Computed values

1. PbGeSe2Te, 2D sheet, on the lattice of PbSnSe2Te: HSE06 (remark: doubtful: this k-mesh is coarse for a metal) work function Φ 5.97 eV